Computed values

Q: What does r²SCAN give for ordered K0.5Na0.5BH4 in R-3m?
A: The energy of formation is -0.4 eV per atom.

Q: What does r²SCAN give for YbAg2Se2 in P-3m1?
A: The field gradient Vzz (Ag) is -0.75 ×10²¹ V/m², the field gradient's asymmetry (Ag) is 0.00, the field gradient Vzz (Se) is 5.51 ×10²¹ V/m² and the field gradient's asymmetry (Se) is 0.00.

Task: estimate the r2SCAN+rVV10 result for C15H21BrO2 in P21.
Answer: energy of formation -0.2 eV per atom

Task: estimate the r²SCAN result for Ta4VMo5 in P4/mmm.
Answer: colour CIELAB (L*) 78, colour CIELAB (a*) 1, colour CIELAB (b*) -1 and colour CIELAB (C*) 1